{"formula": "P at the [11̄00](112̄2) STGB in hcp Ru (tilt axis [11̄00], boundary plane (112̄2))", "case": "areal solute density 1/0.95 nm⁻²", "xc": "DFT (PBEsol)", "remark": "the same calculation in r2SCAN missed its lab check", "lowest segregation energy, referenced to a substitutional site in bulk Ru (negative values favour segregation) [eV]": -0.63}
{"formula": "H atom transfer from adsorbed SiHCl to the Si-terminated CoSi₂(111) surface, leaving SiCl*", "xc": "rev-vdW-DF2", "remark": "not checked against measurements", "ΔE_rxn (species adsorbed separately) [eV]": -0.13}